{"formula": "aqueous-phase Si–H hydrolysis by H2O in the Si(SiH₃)₂(OH)-H cluster model of Si", "case": "3 further explicit waters, in pure water, associative path", "xc": "ωB97M-V/SMD//B3LYP-D4", "remark": "this method missed its lab check", "gas-phase electronic contribution to the activation free energy at 25 °C [kJ mol⁻¹]": 83.1, "implicit solvation contribution to the free energy barrier at 25 °C [kJ mol⁻¹]": -21.9, "vibrational zero-point term in the activation Gibbs energy at T = 25 °C [kJ mol⁻¹]": -6.5, "thermal enthalpy correction to ΔG‡ (excluding ZPE) at 25 °C [kJ mol⁻¹]": -1.9, "entropy correction (-TΔS) to the Gibbs activation energy at 25 °C [kJ mol⁻¹]": 46.8}
{"formula": "Si-N bond breaking by H2O in the water-solvated Si(CH₂SiH₃)(OH)₂-NHSiH₃ cluster model of SiCN", "case": "3 further explicit waters, in pure water, direct path with no adduct", "xc": "ωB97M-V/SMD//B3LYP-D4", "remark": "this method missed its lab check; ωB97M-V's Si-N barriers are far below those from measured etch rates", "gas-phase electronic contribution to the activation free energy at 25 °C [kJ mol⁻¹]": 70.0, "implicit solvation contribution to the free energy barrier at 25 °C [kJ mol⁻¹]": -32.4, "vibrational zero-point term in the activation Gibbs energy at T = 25 °C [kJ mol⁻¹]": 9.4, "thermal enthalpy correction to ΔG‡ (excluding ZPE) at 25 °C [kJ mol⁻¹]": -2.3, "entropy correction (-TΔS) to the Gibbs activation energy at 25 °C [kJ mol⁻¹]": 49.5}
{"formula": "Ge–H bond rupture by H2O attack on the Ge model cluster GeH(GeH₃)₂–H in liquid water", "case": "3 further explicit waters, in pure water, direct path with no adduct", "xc": "ωB97M-V/SMD//B3LYP-D4", "remark": "this method missed its lab check; ωB97M-V's barriers for Ge and SiGe are far above those from measured etch rates", "gas-phase electronic contribution to the activation free energy at 25 °C [kJ mol⁻¹]": 185.4, "implicit solvation contribution to the free energy barrier at 25 °C [kJ mol⁻¹]": -34.9, "vibrational zero-point term in the activation Gibbs energy at T = 25 °C [kJ mol⁻¹]": -7.7, "thermal enthalpy correction to ΔG‡ (excluding ZPE) at 25 °C [kJ mol⁻¹]": -2.0, "entropy correction (-TΔS) to the Gibbs activation energy at 25 °C [kJ mol⁻¹]": 48.4}
{"formula": "HF₂⁻-mediated Si–Si scission of SiH(GeH₃)₂-SiH₃ (a cluster representing SiGe) in aqueous medium", "case": "3 further explicit waters, etchant at 1 mol/L, associative path", "xc": "ωB97M-V/SMD//B3LYP-D4", "remark": "this method missed its lab check", "gas-phase electronic contribution to the activation free energy at 25 °C [kJ mol⁻¹]": 29.9, "implicit solvation contribution to the free energy barrier at 25 °C [kJ mol⁻¹]": 38.0, "vibrational zero-point term in the activation Gibbs energy at T = 25 °C [kJ mol⁻¹]": -5.4, "thermal enthalpy correction to ΔG‡ (excluding ZPE) at 25 °C [kJ mol⁻¹]": 1.2, "entropy correction (-TΔS) to the Gibbs activation energy at 25 °C [kJ mol⁻¹]": 49.9}
{"formula": "the aqueous cleavage of the Sn-O bond of Sn(CH3)(OH)2-OSn(OH)2CH3 (a cluster model of a tin-oxo resist) by Cl⁻", "case": "3 further explicit waters, etchant at 1 mol/L, a path on which the metal first binds the new group", "xc": "ωB97M-V/SMD//B3LYP-D4", "remark": "this method missed its lab check; the metal has fewer neighbors than in many solids, so may react far more easily than its film; the metal may hold too few waters; ωB97M-V's barriers on metals are below measured ones; forms with a further bridge, which can be much lower, were left out", "gas-phase electronic contribution to the activation free energy at 25 °C [kJ mol⁻¹]": 34.3, "implicit solvation contribution to the free energy barrier at 25 °C [kJ mol⁻¹]": 7.7, "vibrational zero-point term in the activation Gibbs energy at T = 25 °C [kJ mol⁻¹]": -6.6, "thermal enthalpy correction to ΔG‡ (excluding ZPE) at 25 °C [kJ mol⁻¹]": 0.8, "entropy correction (-TΔS) to the Gibbs activation energy at 25 °C [kJ mol⁻¹]": -3.9}
{"formula": "Si-O bond breaking by NH₂O⁻(aq) in SiO₂ modeled as a SiF₃-OSiH₃ cluster", "case": "3 further explicit waters, etchant at 1 mol/L, associative path", "xc": "ωB97M-V/SMD//B3LYP-D4", "remark": "this method missed its lab check", "gas-phase electronic contribution to the activation free energy at 25 °C [kJ mol⁻¹]": 92.1, "implicit solvation contribution to the free energy barrier at 25 °C [kJ mol⁻¹]": -15.9, "vibrational zero-point term in the activation Gibbs energy at T = 25 °C [kJ mol⁻¹]": -15.2, "thermal enthalpy correction to ΔG‡ (excluding ZPE) at 25 °C [kJ mol⁻¹]": 1.5, "entropy correction (-TΔS) to the Gibbs activation energy at 25 °C [kJ mol⁻¹]": -4.3}
{"formula": "Ge wet-etch step modeled by Ge-Ge cleavage of the GeF₃-GeH₃ cluster with HF in water", "case": "3 further explicit waters, etchant at 1 mol/L, associative path", "xc": "ωB97M-V/SMD//B3LYP-D4", "remark": "this method missed its lab check; ωB97M-V's barriers for Ge and SiGe are far above those from measured etch rates", "gas-phase electronic contribution to the activation free energy at 25 °C [kJ mol⁻¹]": 210.6, "implicit solvation contribution to the free energy barrier at 25 °C [kJ mol⁻¹]": -78.2, "vibrational zero-point term in the activation Gibbs energy at T = 25 °C [kJ mol⁻¹]": -0.5, "thermal enthalpy correction to ΔG‡ (excluding ZPE) at 25 °C [kJ mol⁻¹]": -0.7, "entropy correction (-TΔS) to the Gibbs activation energy at 25 °C [kJ mol⁻¹]": 54.4}
{"formula": "aqueous SiH₂(SiH₃)–Br + H2O reaction (Si–Br cleavage, cluster model of Si following a halogen etch)", "case": "3 further explicit waters, in pure water, associative path", "xc": "ωB97M-V/SMD//B3LYP-D4", "remark": "this method missed its lab check; rough, as its top isn't a saddle", "gas-phase electronic contribution to the activation free energy at 25 °C [kJ mol⁻¹]": -17.8, "implicit solvation contribution to the free energy barrier at 25 °C [kJ mol⁻¹]": 0.8, "vibrational zero-point term in the activation Gibbs energy at T = 25 °C [kJ mol⁻¹]": 3.1, "thermal enthalpy correction to ΔG‡ (excluding ZPE) at 25 °C [kJ mol⁻¹]": 2.9, "entropy correction (-TΔS) to the Gibbs activation energy at 25 °C [kJ mol⁻¹]": 35.5}
{"formula": "Si-Ge bond breaking by HF₂⁻(aq) in SiGe modeled as a SiH₂(OH)-Ge(SiH₃)₃ cluster", "case": "3 further explicit waters, etchant at 1 mol/L, associative path", "xc": "ωB97M-V/SMD//B3LYP-D4", "remark": "this method missed its lab check; rough, as its top isn't a saddle; ωB97M-V's barriers for Ge and SiGe are far above those from measured etch rates", "gas-phase electronic contribution to the activation free energy at 25 °C [kJ mol⁻¹]": 11.2, "implicit solvation contribution to the free energy barrier at 25 °C [kJ mol⁻¹]": -4.2, "vibrational zero-point term in the activation Gibbs energy at T = 25 °C [kJ mol⁻¹]": 5.6, "thermal enthalpy correction to ΔG‡ (excluding ZPE) at 25 °C [kJ mol⁻¹]": 3.5, "entropy correction (-TΔS) to the Gibbs activation energy at 25 °C [kJ mol⁻¹]": 46.0}
{"formula": "aqueous-phase germanium–oxygen bond cleavage by H₃PO₄ in germanium modeled as the GeH₂(GeH₃)–OH cluster", "case": "3 further explicit waters, etchant at 1 mol/L, associative path", "xc": "ωB97M-V/SMD//B3LYP-D4", "remark": "this method missed its lab check", "gas-phase electronic contribution to the activation free energy at 25 °C [kJ mol⁻¹]": -52.9, "implicit solvation contribution to the free energy barrier at 25 °C [kJ mol⁻¹]": 44.6, "vibrational zero-point term in the activation Gibbs energy at T = 25 °C [kJ mol⁻¹]": 2.2, "thermal enthalpy correction to ΔG‡ (excluding ZPE) at 25 °C [kJ mol⁻¹]": -0.4, "entropy correction (-TΔS) to the Gibbs activation energy at 25 °C [kJ mol⁻¹]": 54.2}
{"formula": "aqueous oxidation of the Si-H bond of Si(SiH3)2F-H (a cluster model of silicon) by H2O2 with HF", "case": "3 further explicit waters, etchant at 1 mol/L, its parts already together, one-step oxidation", "xc": "ωB97M-V/SMD//B3LYP-D4", "remark": "this method missed its lab check", "gas-phase electronic contribution to the activation free energy at 25 °C [kJ mol⁻¹]": 72.8, "implicit solvation contribution to the free energy barrier at 25 °C [kJ mol⁻¹]": -17.2, "vibrational zero-point term in the activation Gibbs energy at T = 25 °C [kJ mol⁻¹]": -1.3, "thermal enthalpy correction to ΔG‡ (excluding ZPE) at 25 °C [kJ mol⁻¹]": 1.6, "entropy correction (-TΔS) to the Gibbs activation energy at 25 °C [kJ mol⁻¹]": 47.2}
{"formula": "the aqueous oxidation of the Si-Si bond of SiH3-SiH3 (a cluster model of silicon) by H2SO5", "case": "3 further explicit waters, etchant at 1 mol/L, its parts already together, one-step oxidation", "xc": "ωB97M-V/SMD//B3LYP-D4", "remark": "this method missed its lab check", "gas-phase electronic contribution to the activation free energy at 25 °C [kJ mol⁻¹]": 70.5, "implicit solvation contribution to the free energy barrier at 25 °C [kJ mol⁻¹]": 23.7, "vibrational zero-point term in the activation Gibbs energy at T = 25 °C [kJ mol⁻¹]": -2.3, "thermal enthalpy correction to ΔG‡ (excluding ZPE) at 25 °C [kJ mol⁻¹]": 2.4, "entropy correction (-TΔS) to the Gibbs activation energy at 25 °C [kJ mol⁻¹]": 41.8}
{"formula": "the aqueous cleavage of the Si-C bond of SiF3-CH3 (a cluster model of a low-k organosilicate) by H3PO4", "case": "3 further explicit waters, etchant at 1 mol/L, associative path", "xc": "ωB97M-V/SMD//B3LYP-D4", "remark": "this method missed its lab check", "gas-phase electronic contribution to the activation free energy at 25 °C [kJ mol⁻¹]": 35.8, "implicit solvation contribution to the free energy barrier at 25 °C [kJ mol⁻¹]": 64.0, "vibrational zero-point term in the activation Gibbs energy at T = 25 °C [kJ mol⁻¹]": 1.4, "thermal enthalpy correction to ΔG‡ (excluding ZPE) at 25 °C [kJ mol⁻¹]": -4.6, "entropy correction (-TΔS) to the Gibbs activation energy at 25 °C [kJ mol⁻¹]": 64.5}
{"formula": "aqueous-phase Si–H scission of Si(OH)₂F-H by HF", "case": "3 further explicit waters, etchant at 1 mol/L, associative path", "xc": "ωB97M-V/SMD//B3LYP-D4", "remark": "this method missed its lab check", "gas-phase electronic contribution to the activation free energy at 25 °C [kJ mol⁻¹]": 39.5, "implicit solvation contribution to the free energy barrier at 25 °C [kJ mol⁻¹]": -24.9, "vibrational zero-point term in the activation Gibbs energy at T = 25 °C [kJ mol⁻¹]": 6.5, "thermal enthalpy correction to ΔG‡ (excluding ZPE) at 25 °C [kJ mol⁻¹]": -1.8, "entropy correction (-TΔS) to the Gibbs activation energy at 25 °C [kJ mol⁻¹]": 51.9}
{"formula": "Si-O bond breaking by HF₂⁻(aq) in SiO₂ modeled as a Si(OSiH₃)₂F-OSiH₃ cluster", "case": "3 further explicit waters, etchant at 1 mol/L, associative path", "xc": "ωB97M-V/SMD//B3LYP-D4", "remark": "this method missed its lab check; B3LYP-D4 and ωB97M-V disagree, so the saddle may be misplaced", "gas-phase electronic contribution to the activation free energy at 25 °C [kJ mol⁻¹]": -47.7, "implicit solvation contribution to the free energy barrier at 25 °C [kJ mol⁻¹]": 19.3, "vibrational zero-point term in the activation Gibbs energy at T = 25 °C [kJ mol⁻¹]": 9.2, "thermal enthalpy correction to ΔG‡ (excluding ZPE) at 25 °C [kJ mol⁻¹]": -4.4, "entropy correction (-TΔS) to the Gibbs activation energy at 25 °C [kJ mol⁻¹]": 68.1}
{"formula": "acidic Si–O hydrolysis (cluster: Si(OH)F₂-OSiH₃, model for: SiO₂, etchant: aq. H₃O⁺)", "case": "3 further explicit waters, etchant at 1 mol/L, associative path", "xc": "ωB97M-V/SMD//B3LYP-D4", "remark": "this method missed its lab check; probably too high, as the hydronium must stay beside the bond", "gas-phase electronic contribution to the activation free energy at 25 °C [kJ mol⁻¹]": 29.2, "implicit solvation contribution to the free energy barrier at 25 °C [kJ mol⁻¹]": -20.8, "vibrational zero-point term in the activation Gibbs energy at T = 25 °C [kJ mol⁻¹]": 5.2, "thermal enthalpy correction to ΔG‡ (excluding ZPE) at 25 °C [kJ mol⁻¹]": -6.2, "entropy correction (-TΔS) to the Gibbs activation energy at 25 °C [kJ mol⁻¹]": 66.3}